{"formula": "Cu1 O1 S1 Y1", "sg": "P4/nmm, #129", "xc": "r²SCAN+rVV10", "ΔH_f [eV/atom]": -2.3}
{"formula": "Ba1 Mg1 S2", "sg": "Cmc21, #36", "xc": "r²SCAN+rVV10", "ΔH_f [eV/atom]": -2.1}
{"formula": "Bi2HgSe2Cl4", "sg": "C2/m", "xc": "PBEsol", "total (electronic + ionic) dielectric constant": 36}
{"formula": "Sb4 Se1 Te2", "sg": "R-3m, #166", "case": "temperature: 300, doping: 20", "xc": "a relaxation time of 10 fs in r²SCAN with spin-orbit coupling", "(S²σ)_max for electron doping (CRTA, τ = 10 fs, T = 300 K) [μW/(cm K²)]": 30.0, "peak thermoelectric power factor (PF) for holes at 300 K with a constant relaxation time of 10 fs [μW/(cm K²)]": 8.8}